Calculated properties

crystal & case & theory & remark & isotropic ¹¹⁵In hyperfine coupling [MHz] & principal ¹¹⁵In hyperfine value (smallest in size) [MHz] & principal ¹¹⁵In hyperfine value (middle in size) [MHz] & principal ¹¹⁵In hyperfine value (largest in size) [MHz] \\
\hline
low-density amorphous InGaZnO4 (5.53 g/cm³) & In atom (neighbours O at 2.12, 2.16, 2.18, 2.22 and 2.33 Å; nearest metal Ga at 2.97 Å; 5.89 Å from the defect) at an O vacancy (charge +1; the missing O was bonded to 1 Ga and 2 Zn; nearest metals Ga at 1.8 Å, Zn at 1.9 Å, Zn at 2.2 Å, Zn at 3.2 Å and Zn at 3.5 Å) & HSE06 on r2SCAN geometries & not checked against measurements; a learned potential made the glass; this method's Ga and In couplings were 30 to 70% too small in two measured radicals; the isotropic part lacks core polarization; this form is never the stable one in HSE06 & 729 & 694 & 695 & 798 \\